Calculated properties

Compound; Space group; Case; Functional; Remark; Result
hydroxylated m-HfO2(-111) termination (per nm²: 2.3 terminal OH, 2.3 μ-OH, 2.3 H2O); -; "O atom (bonded to Ru; one of 2 alike) of intact adsorbed RuO4, adsorption density 0.76 nm⁻²"; r2SCAN on r2SCAN+rVV10 geometries; "a bond of the surface opens; less sure, as electrons probably drifted into a level that the hole pulls down"; "Bader charge of O (with the core hole, counting its charge) -0.45 e; adsorbate's gain of Bader electrons with the core hole (which overstates the charge transfer) 0.59"
gaseous PH2(hmds)⁺; -; doublet, cation of: (bis(trimethylsilyl)amino)phosphine; ωB97X-D3(BJ); -; zero-point energy 6.809 eV
a 5-atom Nb cluster on bare β-Si3N4(0001); -; lowest form found, unreacted with the surface; GGA-PBEsol; "the same calculation in r2SCAN+rVV10 missed its lab check; an atom lies within the surface; rests on an intact structure that is metastable against reacting with the surface; a cluster reacted with the surface in this method; the surface is metastable, as it has a lower form; the flat form isn't level"; "binding energy per atom against isolated adatoms (positive if bound) -0.33 eV; energy to detach one atom as an isolated adatom -1.11 eV"
Pt on Si's site with added H near the interface of Si4O5N2 on Si(001); -; 3.4 Å into the Si from interface 1; HISS; "one site in one model; shallow levels aren't counted"; "stable charge with the Fermi level at the VBM of Si 1 e; stable charge with the Fermi level at the CBM of Si -1 e"
Ta4N5; I4/m, #87; migration of the Ir interstitial; PBEsol on r2SCAN geometries; not checked against measurements; "migration barrier (along [001]) 4.83 eV; upper bound on the migration barrier (in all three dimensions) 4.87 eV; solution energy at the highest saddle (against bulk Ir) 9.16 eV"
bare Cu(100); -; "N atom (in C6H18N3Ti; bonded to 2 C and Ti; one of 2 alike) of the adsorbed product of the step Ti(NMe2)4 → Ti(NMe2)3* + NMe2*, coverage 0.99 per nm²"; r2SCAN ΔSCF on r2SCAN+rVV10 geometries; "its lab check passed, but had no case like this; the product may have lower forms"; core-level N 1s binding energy (from the Fermi level, calibrated to one measured line) 398.13 eV
free-standing 2H-WS2 monolayer with Lu at the W site; -; -; r2SCAN+rVV10; not checked against measurements; formation energy when neutral (from hcp Lu and bcc W) 0.38 eV
near-interface Ga dangling bond (three N neighbours) with an extra H, Si3N4 on polar-face GaN; -; Ga-face GaN(0001)/Si3N4, interface no. 1, 0.6 Å on the GaN side; r²SCAN; "one site in one model; a lower structure may be missing; a form with H as a separate proton is probably lower; not checked against measurements"; "binding energy (positive if bound) relative to a free H atom (charge 0 before and after) 3.54 eV; binding energy (positive if bound) relative to a free H atom (Fermi level at the VBM of GaN) 1.57 eV"
N on O's site in a stack of monoclinic HfO2(010) between TiN(001) electrodes with 7.5 more O per nm²; -; 7.4 Å from the electrode's outer plane at interface 1, in the monoclinic HfO2, at a site bonded to 3 Hf, 9.4×10¹³ per cm²; LAK; one site in one model; "charge state at the electrode's Fermi level -1 e; number of Bader electrons that the electrode gains from the defect -0.34; Bader charge of the N atom -1.72 e"
the reaction HI* → H* + I* on Si-terminated PtSi(011) (axes b < a < c) precovered with 6.3 I per nm²; -; 1.58 nm² cell; rev-vdW-DF2; the surface itself rearranges; "I-H distance in the transition state (breaking bond) 1.82 Å; magnitude of the transition state's imaginary frequency (rigid slab) 134 cm-1; net Bader charge on the adsorbate in the transition state 0.07 e; zero-point correction to the forward barrier -0.05 eV"
ferroelectric o-phase (Pca21) Hf0.5Zr0.5O2 (001) layer between two grounded Mo (110) contacts; -; 8 cation planes thick, ordered alloy, bcc Mo strained to fit the film, single domain, polarization counted from cubic fluorite, with In in place of all the outermost cations and 1/2 O removed for each outermost cation at its top interface; r2SCAN+rVV10; "not checked against measurements; an interface reacted"; "difference between the polarities in the two interfaces' mean electron barrier (polarized up minus down) -0.37 eV; energy difference between the polarities (polarized up minus down) -1.20 J/m²; voltage on the top electrode that makes both polarities equally stable (to first order) 1.41 V"
amorphous In-Ga-Zn oxide (In:Ga:Zn = 3:2:1); -; O atom (bonded to 1 Ga and 3 Zn at 1.85 to 2.17 Å), defect-free, quenched sample 6; r²SCAN; "such values missed their lab check; a learned potential made the glass"; "quadrupole coupling C_Q of ¹⁷O 3.72 MHz; field-gradient asymmetry η 0.85"
a single Mn adatom on diamond(111), with one H on each top C atom; -; -; GGA-PBEsol; the same calculation in r2SCAN+rVV10 missed its lab check on metal adatoms; adsorption energy from the free atom (negative if bound) -0.104 eV
4H-SiC; P6_3mc, #186; C-site vacancy neighboring a Ti dopant on a Si site, ground-state structure at each charge state q; r²SCAN; "the spin is unsure; not checked against measurements"; "relaxation volume (charge 0) 0.6 Å³; slope of the formation energy with tensile biaxial strain in the (001) plane (charge 0) 58 meV/%; slope of the formation energy with tensile strain under uniaxial stress along [100] (charge 0, minimum over orientations) -10 meV/%; slope of the formation energy with tensile strain under uniaxial stress along [100] (charge 0, maximum over orientations) 88 meV/%"
Pd at the (11-22)[1-100] symmetric tilt grain boundary of hcp Ru; -; one solute per 0.95 nm² of boundary area; r²SCAN; this method missed its lab check; segregation energy from a substitutional site in bulk Ru (negative if bound) (most stable site) -0.25 eV
gaseous Se(iPr); -; name: isopropylselenium; G0W0@ωB97X-D3(BJ)//ωB97X-D3(BJ); not checked against measurements; "binding energy of occupied level 13 (counted from the highest, with levels of like energy grouped) 21.9 eV; binding energy of occupied level 14 (counted from the highest, with levels of like energy grouped) 22.8 eV; binding energy of occupied level 15 (counted from the highest, with levels of like energy grouped) 25.6 eV"